Calculated properties

Crystal; Symmetry; Theory; Reflectance (450 nm) [%]; Reflectance (550 nm) [%]; Reflectance (633 nm) [%]; Reflectance (650 nm) [%]
Ge4 Rh4 Y3; Immm, orthorhombic; r2SCAN; 42; 49; 56; 58
Ca2 In1 O1 Sc1; P4/mmm, tetragonal; r2SCAN; 41; 48; 53; 53
Zr2Ni7; C2/m; r2SCAN; 55; 58; 63; 63
Ni1 Si1 V6; Pm-3, cubic; r2SCAN; 61; 65; 68; 68
F2 In1 V1; R-3m, rhombohedral; r2SCAN+U+rVV10; 66; 67; 67; 67
Ga1 Ir2 Zr2; C2/c, monoclinic; r2SCAN; 50; 50; 53; 54
Ga5 Ir1 Ru4; P4/mmm, tetragonal; r2SCAN; 43; 36; 31; 32
Au1 Ga5 Mg1; P4/mmm, tetragonal; r2SCAN; 80; 75; 76; 76
Ag3 Pd4; I4/mmm, tetragonal; r2SCAN; 56; 62; 64; 64
Cr3 W1; Fm-3m, cubic; r2SCAN; 61; 58; 61; 61
ordered HfPdCuIn0.5Ga0.5; P-4m2, tetragonal; r2SCAN; 36; 43; 55; 57
Au1 Ir1 Zn2; Cmmm, orthorhombic; r2SCAN; 48; 57; 58; 59
Au1 Cu2 Pd1; Fm-3m, cubic; r2SCAN; 54; 61; 65; 65
B2 Nd3 Ni13; P6/mmm, hexagonal; r2SCAN; 56; 61; 63; 63
Mo2 Rh9 V1; P4/mmm, tetragonal; r2SCAN; 74; 75; 72; 71
In2 La3 Pd2 Rh1 Sn1; Amm2, orthorhombic; r2SCAN; 46; 48; 49; 51
Sc6PdC4; Cmcm; r2SCAN; 42; 49; 48; 47
La6 S3 Se2 Te1; C2/m, monoclinic; r2SCAN+rVV10; 16; 18; 49; 55
Ag2 Au4 Ba1; I4/mmm, tetragonal; r2SCAN; 52; 62; 62; 63
Rh6 Sc5 Y1; Cmmm, orthorhombic; r2SCAN; 29; 45; 57; 58
Ga2 Sn3 Sr3; Cmcm, orthorhombic; r2SCAN; 56; 53; 49; 49
B4 Ni6 Sc1; I-42m, tetragonal; r2SCAN; 48; 54; 61; 62
Ag5TeO6; C2/m; r2SCAN; 16; 17; 16; 15
Mo3 Ti1 V4; P4/mmm, tetragonal; r2SCAN; 55; 58; 59; 59
Ga2 Nb1 Ti1; Amm2, orthorhombic; r2SCAN; 46; 48; 51; 51
Mg3RhPd2Ga3; P-62m; r2SCAN; 49; 60; 66; 68
Ga7 La1 Zn5; Imm2, orthorhombic; r2SCAN; 77; 77; 79; 80
ordered In0.75Al0.25; P4/mmm, tetragonal; r2SCAN; 93; 93; 93; 92
La3 P2; P-3m1, trigonal; r2SCAN+rVV10; 33; 27; 19; 19
Sc3P; Pnma; r2SCAN; 38; 44; 50; 50
TiNb2Au; P4/mmm; r2SCAN; 57; 61; 65; 66
Cu2 Mg3 Rh1; P4/mmm, tetragonal; r2SCAN; 61; 71; 77; 78